With PET-OMat-S (machine-learned potential), we obtain for the Cd_In defect (5-fold site) in In2Au2Ca (space group P-1) (1 in 12) a substitution energy of 0.14 eV. Calculations on the Ta_Nb defect (next to 1 In, 12 Mn and 3 Nb) in InMn8Nb3 (space group P3m1) (1 in 9) with r²SCAN (remark: doubtful: it includes the strain energy of another functional's geometry) yield a substitution energy of -0.20 eV. With GGA-PBEsol, we obtain for the Ti_In defect (site 7 of 7) in In7NP3As3 (space group Imm2) (1 in 14) a substitution energy of -0.11 eV. With PET-OMat-S (machine-learned potential), we obtain for the Rh_Ga defect in TlSe-type GaInTe2 (1 in 8) a substitution energy of 1.50 eV. Calculations on the I_Te defect (next to 3 W) in MoWSe2Te2 (space group Pmm2) (1 in 8) with r2SCAN+rVV10 yield a substitution energy of 0.92 eV. Calculations on the I_S defect in Hg5S2Te3 (space group I-4m2) (1 in 10) with GGA-PBEsol (remark: doubtful: it relaxed to a cell whose proportions differ from the given one's by over 8%) yield a substitution energy of -0.37 eV. With r²SCAN, we obtain for N substituting for O (next to 1 Ga) in Ca2MnGaO5 (space group Cm) (1 in 20) a substitution energy of 3.91 eV. Calculations on the In_Pd defect in Pd2B (space group Pnnm) (1 in 16) with HSE yield a substitution energy of 1.55 eV. With r2SCAN+SOC, we obtain for the As_Te defect (3-fold site) in AuScBaTe3 (space group Cmcm) (1 in 18) (remark: doubtful: it includes the strain energy of another functional's geometry) a substitution energy of 0.84 eV. With optB88-vdW, we obtain for the Co_Ni defect (site 1 of 2) in Al4Ni3Rh (space group P4/mmm) (1 in 12) (remark: doubtful: it includes the strain energy of another functional's geometry) a substitution energy of 0.13 eV. Calculations on the Fe_V defect in D022 Pt3V (1 in 9) with GGA-PBEsol yield a substitution energy of 1.30 eV. Calculations on the Ga_Al defect in Al2YLa (space group P4/mmm) (1 in 16) with r²SCAN yield a substitution energy of -0.43 eV. With r²SCAN, we obtain for As substituting for N (next to 5 Ti and 1 Zr) in ZrTi2Nb2N5 (space group I4mm) (1 in 25) a substitution energy of 3.92 eV. Calculations on the I_Te defect (site 1 of 7) in W4STe7 (space group P3m1) (1 in 28) with vdW-DF2 (remark: doubtful: it includes the strain energy of another functional's geometry) yield a substitution energy of 0.70 eV. With GGA-PBEsol, we obtain for the Nb_Ti defect in Ti2CAs (space group R-3m) (1 in 14) a substitution energy of 0.52 eV. With optB88-vdW, we obtain for the Sb_W defect in WTa2N3 (space group P3) (1 in 6) (remark: doubtful: it includes the strain energy of another functional's geometry) a substitution energy of 3.03 eV. Calculations on the W_Ti defect in K2NiF4-type TiSr2O4 (1 in 9) with HSE yield a substitution energy of 4.62 eV. With r2SCAN+rVV10, we obtain for the I_S defect in LuSBr (space group Pmmn) (1 in 8) a substitution energy of 2.59 eV. With r²SCAN, we obtain for the Zr_W defect in WTa6Ti (space group Pm-3) (1 in 4) a substitution energy of 0.65 eV. Calculations on Ga substituting for Ge in CaNiGe (space group P4/nmm) (1 in 8) with PET-OMat-S (machine-learned potential) yield a substitution energy of 0.30 eV. Calculations on Ca substituting for Na in Na2AgP (space group Cmcm) (1 in 16) with MS1 (remark: doubtful: it includes the strain energy of another functional's geometry) yield a substitution energy of -0.44 eV. Calculations on Fe substituting for Co (3-fold site) in Rb5Co2O4 (space group P-1) (1 in 8) with r2SCAN+rVV10 (remark: doubtful: it includes the strain energy of another functional's geometry) yield a substitution energy of -0.49 eV. Calculations on Y substituting for Cd in chalcopyrite CdSnAs2 (space group I-42d) (1 in 8) with PET-MAD-S 1.6 (machine-learned potential) yield a substitution energy of -1.47 eV. Calculations on the S_As defect (site 7 of 7) in AlGa5InAs7 (space group Cm) (1 in 21) with r²SCAN (remark: doubtful) yield a substitution energy of 0.60 eV. With r2SCAN+SOC, we obtain for In substituting for Ag (6-fold site) in Zr3Ag3S8 (space group R-3m) (1 in 6) a substitution energy of -2.55 eV. With r2SCAN+SOC, we obtain for Cu substituting for Au (site 3 of 3) in Ca2Au4Ga3Sn (space group C222) (1 in 12) (remark: doubtful: it includes the strain energy of another functional's geometry) a substitution energy of 0.65 eV. Calculations on Al substituting for In (site 2 of 4) in In4NAs3 (space group P21) (1 in 16) with r2SCAN-L (remark: doubtful: it includes the strain energy of another functional's geometry) yield a substitution energy of -0.63 eV. With vdW-DF2, we obtain for the In_Zn defect in ZnPtSr (space group P63/mmc) (1 in 8) (remark: doubtful: it includes the strain energy of another functional's geometry) a substitution energy of 0.54 eV. With LDA, we obtain for the Pb_Zr defect (17-fold site) in Ga3Zr5O (space group P63/mcm) (1 in 20) (remark: doubtful: it includes the strain energy of another functional's geometry) a substitution energy of 2.17 eV. With r²SCAN, we obtain for the N_C defect (next to 2 Ta and 4 Ti) in Ta3Ti5C4 (space group Cm) (1 in 8) a substitution energy of -1.46 eV. With GGA-PBEsol, we obtain for the S_N defect (site 2 of 6) in AlIn2N3 (space group P3m1) (1 in 18) (remark: doubtful) a substitution energy of 0.55 eV. Calculations on the Hf_Ca defect in InPdPtCa (space group F-43m) (1 in 8) with GGA-PBEsol yield a substitution energy of -0.99 eV.